Calculated properties

When tetragonal BeCdGe$_{2}$As$_{4}$ in I$\bar{4}$ (+1% uniaxial strain parallel to [001]) is calculated with HSE06, the calculated bandgap energy is 0.99 eV.
When monoclinic Sr$_{4}$Mg$_{4}$Si$_{3}$Ge in Pm is calculated with HSE06, the ΔE$_{f}$ is -0.47 eV atom⁻¹.
When full-Heusler ZrNi$_{2}$In is calculated with TM, the ΔE$_{f}$ is -0.46 eV atom⁻¹.
We ran optB86b-vdW on tetragonal PbF$_{4}$ in I4/mmm (under biaxial strain of +0.5% in the (001) plane) and found that its calculated smallest direct gap is 2.104 eV.
We ran PBEsol on trigonal Ga$_{3}$Al$_{3}$P$_{2}$Sb$_{4}$ in P3m1 (-0.75% uniaxial strain parallel to [11$\bar{2}$0]) and found that its ΔE vs. the undeformed cell is 0.291 meV per atom and its σ$_{uniaxial}$ (tensile > 0) is -0.580 GPa.
When orthorhombic KNa$_{2}$AuSe$_{2}$ in Pnnm is calculated with SevenNet-l3i5 (machine-learned potential), the ΔE$_{f}$ is -0.90 eV atom⁻¹.
We ran PBEsol on orthorhombic Al$_{4}$P$_{2}$AsSb in Amm2 (under biaxial strain of -0.75% in the (001) plane) and found that its atomic volume is 22.9 Å^3/atom.
We ran r2SCAN+D3(BJ) on triclinic BeCu$_{2}$GeTeSe$_{3}$ in P1 and found that its calculated bandgap energy is 0.41 eV.
When Mg2LaZn2 in I4/mmm is calculated with PBEsol, the minimum optical phonon frequency ω$_{min}$ at the Γ point (imaginary modes negative) is 95.30 1/cm.
When orthorhombic Nb$_{2}$MoSi$_{6}$ in C222 is calculated with PET-OMAD-S (machine-learned potential), the bulk modulus is 173 GPa.
When Au2InSn2Sb in P-4m2 is calculated with r2SCAN, the atomic volume is 25.3 Å^3/atom.
When trigonal Sc$_{3}$VP$_{4}$ in P3m1 is calculated with HISS, the calculated bandgap energy is 0.00 eV.
When tetragonal CaCdF$_{4}$ in P4/mmm is calculated with WC, the calculated bandgap energy is 4.09 eV.
We ran PBEsol on tetragonal LiBeP in P4/nmm (+1.5% uniaxial strain parallel to [001]) (remark: without LO-TO splitting) and found that its highest phonon wavenumber at q = 0 (without LO–TO splitting) is 626 1/cm.
We ran HSE06 on orthorhombic Ru$_{2}$PdAl$_{2}$ in Fmm2 and found that its density of electronic states g(E) within roughly 0.4 eV on either side of the Fermi level is 0.661 states/eV per atom.
When orthorhombic CaSn$_{2}$Te$_{3}$ in Immm is calculated with r2SCAN (remark: without LO-TO splitting), the highest phonon wavenumber at q = 0 (without LO–TO splitting) is 170 1/cm.
When orthorhombic Ti$_{2}$Zr$_{2}$BiSb in Cmcm is calculated with HSEsol, the calculated bandgap energy is 0.00 eV.
We ran OFR2 on rhombohedral Hf$_{2}$GaN in R3m (at p = 7.5 GPa) and found that its density of electronic states g(E) within roughly 0.2 eV on either side of the Fermi level is 0.326 states/eV per atom and its Fermi-surface average of v$_{F}$ is 5.364 10⁵ m/s.
When cubic Mg$_{2}$Pt$_{6}$B in Fm$\bar{3}$m is calculated with HSE06, the density of electronic states g(E) within roughly 0.2 eV on either side of the Fermi level is 0.412 states/eV per atom, the Hill shear modulus is 62.17 GPa, the VRH-averaged elastic modulus E is 169.2 GPa, the C$_{11}$ is 266.2 GPa, the C$_{12}$ is 171.5 GPa and the C$_{44}$ is 74.58 GPa.
When rhombohedral Pb$_{4}$SnTe$_{5}$ in R$\bar{3}$m is calculated with PET-MAD-S 1.6 (machine-learned potential), the ΔE$_{f}$ is -0.48 eV atom⁻¹.
When tetragonal MgB$_{2}$GeN$_{4}$ in I$\bar{4}$2m (at p = 8 GPa) is calculated with M06-2X, the calculated bandgap energy is 7.37 eV.
We ran HSE06+D3(BJ) on trigonal CdBr$_{2}$ in P3m1 and found that its calculated smallest direct gap is 4.136 eV. Measurements on CdBr2 (R-3m) find a band gap of 4.5 eV.
When orthorhombic TiMo$_{2}$Al$_{9}$ in Fmmm is calculated with r2SCAN+rVV10, the atomic volume is 15.0 Å^3/atom.
We ran PBEsol on tetragonal ordered Ta$_{2}$W$_{0.5}$Mo$_{0.5}$ in P4/mmm and found that its density of electronic states g(E) within roughly 0.2 eV on either side of the Fermi level is 0.944 states/eV per atom, its Hill shear modulus is 60.23 GPa, its VRH-averaged elastic modulus E is 166.3 GPa, its C$_{11}$ is 354.2 GPa, its C$_{12}$ is 170.9 GPa and its C$_{13}$ is 176.8 GPa.
When trigonal Pb$_{2}$SiGe$_{2}$C in P3m1 is calculated with HSE06, the ΔE$_{f}$ is 0.69 eV atom⁻¹.
When trigonal BaRu$_{2}$O$_{6}$ in P$\bar{3}$1m is calculated with r2SCAN+SOC, the density of electronic states g(E) within roughly 0.4 eV on either side of the Fermi level is 0.567 states/eV per atom.
When triclinic MgZnCdGe$_{3}$As$_{6}$ in P1 is calculated with MS1 (remark: doubtful: it includes the strain energy of another functional's geometry), the ΔE$_{f}$ is -0.14 eV atom⁻¹.
We ran DD-RSH-CAM on monoclinic CdThBr$_{6}$ in C2/m and found that its calculated smallest direct gap is 5.419 eV.
When tetragonal HfAuCu in P4/nmm is calculated with TM, the density of electronic states g(E) within roughly 0.2 eV on either side of the Fermi level is 0.461 states/eV per atom.
When tetragonal PdIn$_{2}$ in I4/mcm (under biaxial strain of -1.6% in the (100) plane) is calculated with HSE06, the density of electronic states g(E) within roughly 0.2 eV on either side of the Fermi level is 0.320 states/eV per atom.
When tetragonal CaAgCuSi$_{2}$ in I$\bar{4}$m2 (at p = 3 GPa) is calculated with PBEsol, the minimum optical phonon frequency ω$_{min}$ at the Γ point (imaginary modes negative) is 113.2 1/cm.
We ran PBEsol on orthorhombic ordered ZnS$_{0.75}$Te$_{0.25}$ in Amm2 and found that its atomic volume is 21.3 Å^3/atom.